alpha-cristobalite SiO2 (101) surface carrying 4.9 × 10¹⁴ single silanols/cm², band of the bend of OH bonded to Ru and Si (one mode per cell) at the reacting site after the step O-Ru(C5H5)* + H2O → O-Ru(OH)* + CpH (earlier: RuCp2 binds at O-H and loses Cp as CpH), 1.6 nm² surface cell | r²SCAN+rVV10 (remark: such values missed their lab check in r2SCAN+rVV10; the product may have lower forms) | harmonic wavenumber: 956 cm-1